Calculated properties

Q: What does r2SCAN+rVV10 give for a slab model of the tetragonal Hf0.5Zr0.5O2 (001) surface (P42/nmc, free-standing, 6 cation layers) (indices based on a 3.6 × 3.6 × 5.2 Å unit cell, alternating Hf/Zr layers, 1 substitution(s) of 2 Cl for one O per 26 Å² on each side) (remark: not checked against measurements; the film left that phase as it relaxed, and what it became depends on the search; the k-mesh can miss a band edge)?
A: The E_vac − E_VBM averaged over both surfaces is 8.38 eV, the EA (average of both surfaces) is 4.21 eV and the calculated band-gap energy (counting any surface states) is 4.17 eV.

Q: What does r2SCAN+rVV10 give for a 4-atom Cu cluster on bare MgO(100) (lowest heaped or upright form)?
A: The d_min(Cu-Cu) in the cluster is 2.26 Å, the d_min to surface O is 1.90 Å, the Σq_Bader over the cluster atoms is -0.28 e, the sum of the Hirshfeld spin moments of the cluster atoms is 0.0 Bohr magnetons and the cluster–support adhesion energy, E_adh (gas-phase cluster fixed in the adsorbed geometry as reference, positive for binding) is 2.85 eV.

Task: estimate the PBE0-D3(BJ)//ωB97X-D3(BJ) result for the gas-phase reaction HfCl4 + cyclo[NHSiH2NHSiH2] → Hf(NHSiH2NHSiH2Cl)Cl3 (second reactant: a molecular model of a silazane ring of two Si; surface modeled: silicon nitride) (remark: not checked against measurements; a structure keeps a stray imaginary mode).
Answer: activation enthalpy at 298 K relative to the separated reactants on the singlet surface -27.8 kJ/mol

Task: estimate the r2SCAN+rVV10 with HSE06 band edges result for silicon substituting for indium (SiIn) in indium aluminum arsenide (In3AlAs4) (space group P-43m) (ordered alloy) (remark: this method missed its lab check).
Answer: highest stable charge state 1 e and lower limit of the stable charge states 0.00 e

Q: What does DFT-PBEsol give for ZrO2:Ti (12.5 cat%) in the monoclinic P21/c phase (0 GPa, Zr28Ti4O64 quasirandom supercell, single configuration) (remark: not checked against measurements)?
A: The mean optical dielectric constant is 5.55.

Q: What does RPBE ΔSCF on r2SCAN+rVV10 geometries give for a C atom (bonded to F, and to 2 Ru of the surface) of intact adsorbed CF on clean RuAl(110) surface (coverage = 1.00/nm2) (remark: its lab check passed, but had no case like this; at best metastable, as a reacted form is lower)?
A: The binding energy of the C 1s photoemission line (zero at the Fermi level, calibrated using one measured line) is 285.48 eV.

Q: What does ωB97M(2)//PBE0-D3(BJ) give for the gas-phase reaction Ta(NtBu)(NEtMe)3 + H2O → Ta(NtBu)(NEtMe)2(OH) + HNEtMe (remark: not checked against measurements; the reactants first form a complex; the barrier from the reactants' complex may be much higher)?
A: The one-step enthalpic barrier at 298 K, measured from the isolated reactants is -8.9 kJ/mol.

Task: estimate the r2SCAN+rVV10 result for tetragonal (P42/nmc) ZrO2 with In on 12.5% of the cation sites and compensating vacancies on 3.12% of the O sites (stress-free, one quasi-random Zr28In4O62 cell).
Answer: Q_Bader(In), mean 2.00 e, Q_Bader(Zr), mean 2.69 e and Q_Bader(O), mean -1.35 e